DFT results

compound; space group; method; result; experiment
Ba₂ZrTiS₆; P2₁/c; r2SCAN+rVV10; "ρ 4.29 g cm⁻³; signed distance to the hull of all other phases (positive above) 25 meV per atom; atomization energy per atom 5.43 eV per atom"; -
rock-salt TiC; Fm3̄m; r2SCAN+rVV10; "ρ 4.93 g cm⁻³; signed distance to the hull of all other phases (positive above) -53 meV per atom; atomization energy per atom 7.33 eV per atom; N(EF) 0.12 per eV per atom"; density 4.93 g/cm³ (face-centred cubic, 298 K), cohesive energy 328 kcal/mol
Cs₃SrCl₅; Cm; PBEsol; ρ 3.45 g cm⁻³; -
LiB₂CN; Pmma; r2SCAN+rVV10; "ρ 2.13 g cm⁻³; atomization energy per atom 6.12 eV per atom"; -
RbTiO(BO₃); P3; r2SCAN; "ρ 3.50 g cm⁻³; signed distance to the hull of all other phases (positive above) 64 meV per atom; atomization energy per atom 6.07 eV per atom"; -
ZrNbTe₂I₂; Imm2; r2SCAN+rVV10; "ρ 6.20 g cm⁻³; signed distance to the hull of all other phases (positive above) 30 meV per atom; atomization energy per atom 4.30 eV per atom"; -
forsterite (Mg₂SiO₄); -; r2SCAN; "ρ 3.23 g cm⁻³; signed distance to the hull of all other phases (positive above) -29 meV per atom"; density 3.21 g/cm³ (forsterite, given as specific gravity)
RbI₂; P1̄; rev-vdW-DF2; ρ 4.00 g cm⁻³; -